First-principles data

- Cu$_2$CdSiTe$_2$S$_2$ (Fmm2): r2SCAN rms vibrational amplitude of Si in the a direction at 298 K 0.097 Å, u$_{rms}$(Si) along b at 298 K 0.093 Å, rms vibrational amplitude of silicon in the c direction at 298 K 0.090 Å, rms vibrational amplitude of Te in the a direction at 298 K 0.110 Å, u$_{rms}$(Te) along b at 298 K 0.101 Å, rms vibrational amplitude of tellurium in the c direction at 298 K 0.101 Å
- CsSi(P$_2$O$_7$)F (P2$_1$): r2SCAN rms vibrational amplitude of P in the a direction at 298 K 0.069 Å, u$_{rms}$(P) along b at 298 K 0.082 Å, rms vibrational amplitude of phosphorus in the c direction at 298 K 0.087 Å, rms vibrational amplitude of O in the a direction at 298 K 0.097 Å, u$_{rms}$(O) along b at 298 K 0.101 Å, rms vibrational amplitude of oxygen in the c direction at 298 K 0.109 Å